[r²SCAN+rVV10] ordered FrI0.25Br0.75 (Cmmm): dNN(Fr–Br) = 3.65 Å, dNN(Fr–I) = 3.83 Å
[r²SCAN] Ag1 Mg11 Sr1 (C2/m): dNN(Mg–Ag) = 2.89 Å, closest Mg–Mg contact distance = 2.89 Å, dNN(Sr–Mg) = 3.65 Å
[r²SCAN+rVV10] Bi2 Sb3 Sc6 Te1 (C2/m): dNN(Sc–Sb) = 2.91 Å, dNN(Sc–Bi) = 2.97 Å, dNN(Sc–Te) = 2.99 Å
[r²SCAN] V2PtSi2 (P4/mbm): closest Si–Si contact distance = 2.30 Å, dNN(Pt–Si) = 2.38 Å, dNN(V–Si) = 2.57 Å
[r²SCAN] Ag1 Au2 La8 (C2/m): dNN(La–Au) = 2.97 Å, dNN(La–Ag) = 3.20 Å
[r²SCAN] BaZr2F11 (Ibam): dNN(Zr–F) = 2.00 Å, dNN(Ba–F) = 2.66 Å
[r²SCAN] pyrite-type SnN2: closest N–N contact distance = 1.48 Å, dNN(Sn–N) = 2.20 Å
[r²SCAN+rVV10] C5H12CdCl3N (Cc): dNN(N–H) = 1.03 Å, dNN(H–C) = 1.09 Å, dNN(H–Cl) = 2.33 Å, dNN(Cd–Cl) = 2.63 Å
[r²SCAN+rVV10] C11H8BrNO3 (P-1): dNN(C–H) = 1.08 Å, dNN(C–N) = 1.16 Å, dNN(C–O) = 1.21 Å, closest C–C contact distance = 1.35 Å, dNN(C–Br) = 1.96 Å
[r²SCAN] Ce2 O1 Sc2 Si2 (I4/mmm): dNN(Sc–O) = 2.14 Å, dNN(Ce–O) = 2.80 Å, dNN(Sc–Si) = 2.90 Å
[r²SCAN] Sc1 Sn1 (I41/amd): dNN(Sc–Sn) = 2.98 Å
[r²SCAN] Ca2Pd4GeSi3 (P-4m2): dNN(Pd–Si) = 2.42 Å, dNN(Pd–Ge) = 2.51 Å, dNN(Ca–Pd) = 3.18 Å
[r²SCAN] Al2 Ca3 Ge2 (Immm): dNN(Al–Ge) = 2.50 Å, dNN(Ca–Ge) = 3.12 Å, dNN(Ca–Al) = 3.16 Å
[r²SCAN+U] AcMoO4 (I41/a): dNN(Mo–O) = 1.84 Å, dNN(Ac–O) = 2.57 Å
[r²SCAN] La4IrGe (P21/m): dNN(La–Ir) = 2.84 Å, dNN(La–Ge) = 3.14 Å
[r²SCAN+rVV10] Br6 Fr2 In1 Na1 (Fm-3m): dNN(In–Br) = 2.68 Å, dNN(Na–Br) = 2.87 Å, dNN(Fr–Br) = 3.93 Å